Calculated properties

Crystal; Space group; Case; Theory; Remark; Result
a-WO3 with 4.1 OH/nm² (W native oxide model); -; "reaction C2H3O2* + H2O → AcOH + OH* at a full inhibitor layer of acetic acid (bound by AcOH + OH* → C2H3O2* + H2O; 3.4 per nm²), 1.46 nm² cell"; rev-vdW-DF2//r2SCAN+rVV10; "r2SCAN+rVV10 missed its lab check on layers' densities and losses; one patch of a glass that a learned potential made; other bonds change too"; "reaction energy from the separated reactants to the adsorbed products -0.92 eV; reaction energy from the separated reactants to the separated products -0.48 eV; energy required to desorb the gaseous product 0.44 eV"
gas-phase dissociative electron attachment e⁻ + TiCp(OH) → Ti(OH)⁻ + Cp; -; -; ωB97M-V//ωB97X-D3(BJ); not checked against measurements; thermodynamic energy threshold E_thr at 0 K 3.73 eV
SrTiO3 perovskite; -; (110) film at -3% biaxial strain, space group Imma, pseudocubic axes a ≤ b; LDA; the same calculation in PBEsol on the r2SCAN+rVV10 structure missed its lab check; "ε∞,aa 6.41; ε∞ (E ∥ b) 6.41; optical permittivity ε∞ along c 6.34"
the gas-phase silylation Cu(hfac)(vtms) + SiH4 → Cu(SiH3)(vtms) + Hhfac; -; Hhfac: hexafluoroacetylacetone (enol), hfac: hexafluoroacetylacetonate, vtms: vinyltrimethylsilane, SiC5H12; ωB97X-D3(BJ); -; "Δ‡S at 298 K and 1 bar (singlet PES, referenced to separated reactants) -134.4 J/(mol K); zero-point vibrational energy contribution to the enthalpy of activation from separated reactants along the singlet path -4.1 kJ mol⁻¹"
gas-phase reaction Fe(mmp)3 → Fe(mmp)2 + mmp; -; mmp: 1-methoxy-2-methyl-2-propoxo; a collision-limit estimate on PBE0-D3(BJ); not checked against measurements; "log10 k∞ (s⁻¹), upper bound, 200 °C -6.4; log10 k∞ (s⁻¹), upper bound, 300 °C -1.5; log10 k∞ (s⁻¹), upper bound, 400 °C 1.9"
TiN(001)–monoclinic HfO2(010)–TiN(001) sandwich structure; -; "Hf atom (bonded to 4 O at 2.02 to 2.30 Å, 1 C at 2.06 Å and 1 N at 2.19 Å; bonded to the added C; 2.3 Å into the monoclinic HfO2(010) from the electrode's outer plane) at C on O's site (2.2 Å into the monoclinic HfO2(010) from the electrode's outer plane) in a stack"; PBEsol ΔSCF on r2SCAN geometries; "atoms' shifts narrowly missed their lab check; one small model of the interface; the stack has a lower, rebuilt form; includes a wider rearrangement of the stack; the oxide's binding energies are probably too high"; Hf 4f binding energy relative to gas-phase HfF4 (solid referenced to the Fermi level, gas to the vacuum level) -9.46 eV
SiI2OC(CH3)(CHC(CH3)(O)) adsorbed on Ni/Si-terminated NiSi(111); -; -; optB88-vdW//rev-vdW-DF2; "the same calculation in rev-vdW-DF2 missed its lab check; some starts fell apart, so it may be short-lived"; E_f vs. CH4(g), H2O(g), SiH4(g), HI(g) and H2(g) 0.30 eV
bare Cu(111) vs. methylated amorphous SiO2 standing in for SiOCH, σ(Si-CH3) = 2.8 nm⁻², σ(OH) = 1.4 nm⁻²; -; initial uptake of trihydrido(trimethylamine)aluminium with no inhibitor, precursor at 10 Pa; transition-state theory on r2SCAN+rVV10 (no better than guessing on published processes); "this method missed its lab check on sticking probabilities; first steps on ideal surfaces, not a film's selectivity; one patch of a glass that a learned potential made; the slab may have a lower form; this approach missed its lab check on selectivity; uptake on Cu(111) may be too high"; "log10 of the uptake selectivity for Cu(111) over SiOCH (ratio of rates) at 150 °C 1.4; log10 of the uptake selectivity for Cu(111) over SiOCH (ratio of rates) at 250 °C 2.1; log10 of the uptake selectivity for Cu(111) over SiOCH (ratio of rates) at 350 °C 2.5"
AlCl3 on 4H-SiC(0001) terminated by one H atom per surface Si atom; -; coverage 1.02 per nm², intact; rev-vdW-DF2//r2SCAN+rVV10; not checked against measurements; E(adsorbate/surface) − E(surface) − ½E(Al2Cl6) 0.20 eV
bare cubic TaN(100), distorted; -; "S atom (in SH; bonded to H, and to 2 Ta of the surface) of reacted H2S (split into SH (on Ta) and H (on Ta)), coverage 0.65 per nm²"; r2SCAN on r2SCAN+rVV10 geometries; "the thin slab distorts; the surface is metastable, as it has a lower form; other products may be lower"; "Bader charge on S in the ground state -0.51 e; Q_Bader of S (final state, incl. core-hole charge) -0.41 e; Bader electrons gained by the adsorbate upon core-hole creation (overestimates the charge transfer) 0.52"
gas-phase dissociation ZnMe2(PH3) → ZnMe(PH3) + CH3; -; -; B2GP-PLYP-D3(BJ)//ωB97X-D3(BJ); not checked against measurements; energy required to break the bond at T = 0 K 3.09 eV
Hf-substituted anatase TiO2 (4 Hf on Ti sites per 8 formula units); -; one quasi-random cell, stress-free; r2SCAN+rVV10; "this method missed its lab check; these methods wrongly put other TiO2 phases below rutile"; energy relative to rutile 5.3 meV per formula unit
Cu; No. 225; Fe impurity; RPBE on r2SCAN geometries; the same calculation in r2SCAN missed its lab check on differences between solutes; equilibrium vacancy-mechanism diffusion activation energy Q, measured from its lowest-energy site 1.68 eV
amorphous 1:2:1 indium-gallium-zinc oxide; -; "Ga atom (bonded to 5 O; 3.38 Å from the defect) at interstitial H (charge -1; as a hydroxyl; nearest metals Ga at 2.5 Å, Ga at 2.6 Å, Ga at 2.6 Å, In at 2.7 Å and Ga at 3.4 Å)"; HSE06 on r2SCAN geometries; "such values missed their lab check; a learned potential made the glass; metals trap two of the electrons, and in HSE06 such forms are almost never as stable as charge +1; includes a lasting rearrangement of the glass"; quadrupole interaction constant C_Q of the ⁷¹Ga nucleus 8.6 MHz
low quartz (SiO2); -; N–Na defect pair (N_O–Na_i), charge 0, atom: Na with 5 O at 2.19 to 2.64 Å, 1 N at 2.32 Å and 3 Si at 2.79 to 2.82 Å, part of the defect; r2SCAN ΔSCF; such values missed their lab check, which had only other elements; "Na 1s binding energy minus that of interstitial sodium in charge state +1 -1.58 eV; initial-state component of the Na 1s XPS chemical shift, referenced to the sodium interstitial in the +1 charge state -1.42 eV; final-state component of the Na 1s CLS (vs. Na_i with q = +1) -0.16 eV"
Ga–P bond oxidation in Ga(OH)2(H2O)-PH2 (GaP cluster model) by aqueous H2O2; -; 3 further explicit waters, etchant at 1 mol/L, multistep oxidation; ωB97M-V/SMD//B3LYP-D4; "this method missed its lab check; the change with temperature is unreliable; probably too high, as this functional overestimates saddles with a long O-O bond; the metal has fewer neighbors than in many solids, so may react far more easily than its film; the metal may hold too few waters; ωB97M-V's barriers on metals are below measured ones"; "overall free-energy barrier ΔG‡ (80 °C, largest climb from the reactants or any earlier minimum) 125.6 kJ mol⁻¹; log10 k (Eyring, per bond, k in s⁻¹, 80 °C, 1 M etchant) -5.7"
unsupported 8-cation-layer (110) slab cleaved from ferroelectric o-Hf0.5Zr0.5O2 (Pca21); -; polar axis c, Hf and Zr in alternate planes, 2×1 cell, bare; r2SCAN+rVV10; this method missed its lab check; "deviation of the cation interplanar spacing d_1,2 from its bulk value (planes indexed from the surface, averaged over the two film surfaces) -17.8 %; deviation of the cation interplanar spacing d_2,3 from its bulk value (planes indexed from the surface, averaged over the two film surfaces) 8.1 %; deviation of the cation interplanar spacing d_3,4 from its bulk value (planes indexed from the surface, averaged over the two film surfaces) -5.9 %; deviation of the cation interplanar spacing d_4,5 from its bulk value (planes indexed from the surface, averaged over the two film surfaces) 3.5 %"
Ca-substituted polar orthorhombic HfO2 with Ca on 3.12% of cation sites and 1.56% of the O sites vacant to compensate it; -; (001) film at +2% biaxial strain, one quasi-random Hf31CaO63 cell, uniform polarization reversal through the tetragonal structure; GGA-PBEsol; "not checked against measurements; the tetragonal structure is no minimum here, so the path may pass by others"; "energy of the switched state referenced to the as-built state, dopants staying on the same sites 11.3 meV per formula unit; spontaneous polarization Ps (half the switched charge along c) 43.2 μC/cm2"
a single Cu adatom on Mo(110) with Zn in a quarter of its top layer; -; -; GGA-PBEsol; "not checked against measurements; the added element's arrangement is assumed"; "lowest hopping diffusion barrier 0.427 eV; E_exch, barrier for swapping with a top-layer atom 0.799 eV"
amorphous 3:1:2 indium-gallium-zinc oxide; -; "In atom (bonded to 6 O; 3.74 Å from the defect) at an O vacancy holding two H (charge +2; as one H on metal and a hydroxyl; the missing O was bonded to 2 In, 1 Ga and 1 Zn; nearest metals In at 2.0 Å, In at 2.2 Å, Ga at 2.2 Å, Zn at 2.9 Å and Ga at 3.4 Å)"; LAK on r2SCAN geometries; "such values missed their lab check, which had only other elements; a learned potential made the glass"; quadrupole coupling constant C_Q of ¹¹⁵In 250 MHz
one Ta atom on free-standing pristine monolayer GaS; -; where it lands, in a periodic sheet of 64 atoms; HSE06+rVV10 on r2SCAN+rVV10 geometries; -; "E_HOMO vs. vacuum level on the side with the atom -5.40 eV; E_LUMO − E_vac (atom side) -3.81 eV"
amorphous InGaZnO4; -; "O atom (bonded to 1 In, 1 Ga and 2 Zn; 3.28 Å from the defect) at an O vacancy (charge 0; the missing O was bonded to 1 In, 1 Ga and 1 Zn; nearest metals Ga at 1.8 Å, In at 2.1 Å, Zn at 2.4 Å, Ga at 2.8 Å and Ga at 3.2 Å)"; r²SCAN; "not checked against measurements; a learned potential made the glass; it may ionize in a larger cell; with the core hole its sign may differ"; "O 1s binding energy shift in the initial-state approximation, relative to the O mean in the pristine film 0.08 eV; defect-induced initial-state shift in the O 1s binding energy of the same atom 0.14 eV"
gas-phase formation of RhClF5 and SiH2ClF from RhF6 and SiH2Cl2 via ligand exchange; -; -; r2SCAN-D4//ωB97X-D3(BJ); not checked against measurements; 298 K reaction enthalpy -73.9 kJ mol⁻¹
gas-phase formation of MoH(O)F3 and BH2F from MoOF4 and BH3 via ligand exchange; -; -; r2SCAN-D4//ωB97X-D3(BJ); not checked against measurements; 298 K reaction enthalpy -21.3 kJ mol⁻¹